Computed values

| Crystal | Space group | Functional | Result |
|---|---|---|---|
| Y4MgCu | F-43m | DFT (r2SCAN) | site-projected magnetic moment of Mg 0.04 Bohr magnetons |
| Rb3Tl3CoBr8 | R-3m | r2SCAN+U+rVV10 | site-projected magnetic moment of Co 2.71 Bohr magnetons |
| Ba3Ta2MoO9 | P-3m1 | r2SCAN+U | site-projected magnetic moment of Ta -0.13 Bohr magnetons; site-projected magnetic moment of Mo 1.57 Bohr magnetons |
| SrPtRuO6 | P312 | DFT (r2SCAN) | site-projected magnetic moment of Pt -0.07 Bohr magnetons; site-projected magnetic moment of Ru 1.18 Bohr magnetons; site-projected magnetic moment of O 0.07 Bohr magnetons |
| V2Mn3CoGa2 | R3m | DFT (r2SCAN) | site-projected magnetic moment of Co 1.58 Bohr magnetons |
| CuMgF6 | P312 | DFT (r2SCAN) | site-projected magnetic moment of Cu 0.58 Bohr magnetons |
| Y2V2Fe15 | R-3m | DFT (r2SCAN) | site-projected magnetic moment of Y -0.36 Bohr magnetons; site-projected magnetic moment of V -1.85 Bohr magnetons |
| La4NiS7 | C2/m | DFT (r2SCAN) | site-projected magnetic moment of Ni 0.46 Bohr magnetons |
| Rb3Ce3CdS8 | R-3m | r2SCAN+rVV10 | site-projected magnetic moment of Ce 0.39 Bohr magnetons |
| Y4SnSb2 | I-42d | r2SCAN+rVV10 | site-projected magnetic moment of Y 0.24 Bohr magnetons; site-projected magnetic moment of Sn -0.06 Bohr magnetons; site-projected magnetic moment of Sb -0.04 Bohr magnetons |
| VMoCo6 | P4/mmm | DFT (r2SCAN) | site-projected magnetic moment of V -0.86 Bohr magnetons; site-projected magnetic moment of Mo -0.36 Bohr magnetons |
| Sc4Co2NiGa | R-3m | DFT (r2SCAN) | site-projected magnetic moment of Co 1.52 Bohr magnetons; site-projected magnetic moment of Ni 0.55 Bohr magnetons; site-projected magnetic moment of Ga 0.05 Bohr magnetons |